Simulation summary

Crystal  Symmetry  Case  Theory  Remark  Result
Ir4GaLiO8  #216  constrained to the LiInIr4O8 lattice  DFT-LDA  doubtful  density of states within about 0.4 eV of the Fermi level 0.402 states/eV per atom
ordered In0.5Ga0.5Te  -  freestanding sheet  r2SCAN meta-GGA  doubtful  ionization potential 5.64 eV
ordered Ge0.875Si0.125  #12  biaxially strained by +1% in the (001) plane, cell otherwise fixed  GFN1-xTB (tight binding)  -  energy relative to the unstrained cell 2.391 meV/atom; mean in-plane stress, positive in tension 1.490 GPa
GeTi3O8  #65  -  DFT (PBE)  -  density 4.552 g/cm³; mean distance to the nearest neighbour 1.940 Å; lattice constant a 6.508 Å; lattice constant b 6.518 Å; lattice constant c 5.921 Å; mean distance from the Ti site to its 6 nearest neighbours 1.973 Å
WTaS2Se2  #156  (0001) biaxial strain, ε = +0.75%  vdW-DF-C09  -  calculated band gap 0.00 eV
aluminium oxychloride  -  freestanding sheet  r2SCAN meta-GGA  -  ionization potential 8.26 eV
FeRuBi2O6  #146  uniaxial strain ∥ [0001]: +3%, transverse dimensions constant  DFT (PBE)  -  mean distance to the nearest neighbour 2.084 Å; shortest distance from Fe to its first shell of neighbours 1.977 Å; longest distance from Fe to its first shell of neighbours 2.239 Å
Cu3Au-type InLa3  -  -  DFT (PBEsol)  doubtful  mean Fermi velocity 3.025 10⁵ m/s